First-principles data

We ran DFT-PBE on orthorhombic PtCoFe2 (Amm2, No. 38) (+1.5% uniaxial strain along [001]) and found that its unit cell dimension a is 7.120 Å, its lattice parameter b is 3.798 Å, its c-axis lattice parameter is 11.37 Å, its density is 11.85 g/cm3, its ⟨d_NN⟩ is 2.542 Å and its shortest Co–neighbor distance in the first coordination shell is 2.489 Å. When tetragonal MoGePt (I4mm, No. 107) is calculated with DFT-PBEsol, the avg. Fermi velocity v_F is 4.488 10⁵ m/s. When a sheet of TaS2 (+2.4% biaxial strain in its plane) is calculated with DFT-r2SCAN, the density of states within about 0.2 eV of the Fermi energy is 0.794 states/eV per atom, the E(ε) − E(0) is 18.33 meV atom⁻¹ and the average in-plane stress (tensile positive) is 3.739 N/m. We ran DFT-PBE on TaW3Ag (Cm) (+2% uniaxial strain along [001]) (remark: doubtful: the average over energy may be far from the value at the Fermi level itself, and can even change the other way) and found that its density of states within about 0.2 eV of the Fermi energy is 0.655 states/eV per atom.